Simulation summary

When calcium zirconium platinum phosphide (Ca2ZrPt7P3) [I-4m2] is calculated with r2SCAN meta-GGA, the unscreened Drude plasma energy is 2.86 eV, the lowest of the three principal unscreened plasma energies is 2.06 eV, the lowest volume plasmon energy Ep is 14.54 eV, the solar absorptance αs (opaque) is 47 %, the visible light transmission (VLT) through a 10 nm film is 27 % and the width of the energy range where the principal components of Re ε differ in sign is 0.00 eV.
When intermetallic Sc3Ru2Cu [P4/mmm] is calculated with r2SCAN meta-GGA, the unscreened Drude plasma energy is 4.87 eV, the lowest of the three principal unscreened plasma energies is 4.58 eV, the lowest volume plasmon energy Ep is 11.61 eV, the solar absorptance αs (opaque) is 43 %, the visible light transmission (VLT) through a 10 nm film is 28 % and the width of the energy range where the principal components of Re ε differ in sign is 0.00 eV.
When NaYbP2S6 [P-1] is calculated with r2SCAN meta-GGA, the unscreened Drude plasma energy is 0.43 eV, the lowest of the three principal unscreened plasma energies is 0.30 eV, the lowest volume plasmon energy Ep is 18.46 eV, the solar absorptance αs (opaque) is 84 %, the visible light transmission (VLT) through a 10 nm film is 92 % and the width of the energy range where the principal components of Re ε differ in sign is 0.00 eV.
We ran r2SCAN meta-GGA on Zr6PdIn [I4/mmm] and found that its unscreened Drude plasma energy is 2.90 eV, its lowest of the three principal unscreened plasma energies is 2.19 eV, its lowest volume plasmon energy Ep is 15.82 eV, its localised surface plasmon Q factor (−ε1/ε2) for 633 nm light is 0.29, its solar absorptance αs (opaque) is 37 % and its visible light transmission (VLT) through a 10 nm film is 22 %.
When Y8S7 [Fm-3m] is calculated with r2SCAN meta-GGA, the unscreened Drude plasma energy is 3.23 eV, the lowest volume plasmon energy Ep is 12.96 eV, the localised surface plasmon Q factor (−ε1/ε2) for 633 nm light is 1.2, the solar absorptance αs (opaque) is 33 %, the visible light transmission (VLT) through a 10 nm film is 56 % and the absorptive part ε2 of the interband dielectric function averaged from 800 to 2500 nm is 37.
We ran r2SCAN meta-GGA on intermetallic Ba2PdAu3Sn4 [P-4m2] and found that its unscreened Drude plasma energy is 4.59 eV, its lowest of the three principal unscreened plasma energies is 3.22 eV, its lowest volume plasmon energy Ep is 11.23 eV, its localised surface plasmon Q factor (−ε1/ε2) for 633 nm light is 0.34, its solar absorptance αs (opaque) is 40 % and its visible light transmission (VLT) through a 10 nm film is 35 %.
We ran r2SCAN meta-GGA on intermetallic SrNiSn [P4/nmm] and found that its unscreened Drude plasma energy is 3.68 eV, its lowest of the three principal unscreened plasma energies is 2.15 eV, its lowest volume plasmon energy Ep is 11.76 eV, its localised surface plasmon Q factor (−ε1/ε2) for 633 nm light is 0.11, its solar absorptance αs (opaque) is 50 % and its visible light transmission (VLT) through a 10 nm film is 42 %.
When intermetallic Sr6IrPd [C2/m] is calculated with r²SCAN+rVV10, the unscreened Drude plasma energy is 2.36 eV, the lowest of the three principal unscreened plasma energies is 2.08 eV, the lowest volume plasmon energy Ep is 5.61 eV, the localised surface plasmon Q factor (−ε1/ε2) for 633 nm light is 0.54, the solar absorptance αs (opaque) is 45 % and the visible light transmission (VLT) through a 10 nm film is 49 %.
When Ni2P [Pnma] is calculated with r2SCAN meta-GGA, the unscreened Drude plasma energy is 4.00 eV, the lowest of the three principal unscreened plasma energies is 3.66 eV, the lowest volume plasmon energy Ep is 21.30 eV, the localised surface plasmon Q factor (−ε1/ε2) for 633 nm light is 0.03, the solar absorptance αs (opaque) is 45 % and the visible light transmission (VLT) through a 10 nm film is 29 %.
When Mg2RuZn [Imm2] is calculated with r2SCAN meta-GGA, the unscreened Drude plasma energy is 4.57 eV, the lowest of the three principal unscreened plasma energies is 3.74 eV, the lowest volume plasmon energy Ep is 13.64 eV, the solar absorptance αs (opaque) is 48 %, the visible light transmission (VLT) through a 10 nm film is 33 % and the width of the energy range where the principal components of Re ε differ in sign is 0.00 eV.
We ran r2SCAN meta-GGA on LaPd3Si [Imma] and found that its unscreened Drude plasma energy is 3.21 eV, its lowest of the three principal unscreened plasma energies is 2.74 eV, its lowest volume plasmon energy Ep is 11.10 eV, its localised surface plasmon Q factor (−ε1/ε2) for 633 nm light is 0.01, its solar absorptance αs (opaque) is 43 % and its visible light transmission (VLT) through a 10 nm film is 26 %.
We ran r2SCAN meta-GGA on Cr4SnGeN2 [P-6m2] and found that its unscreened Drude plasma energy is 3.20 eV, its lowest of the three principal unscreened plasma energies is 1.60 eV, its lowest volume plasmon energy Ep is 15.46 eV, its solar absorptance αs (opaque) is 46 %, its visible light transmission (VLT) through a 10 nm film is 22 % and its width of the energy range where the principal components of Re ε differ in sign is 0.06 eV.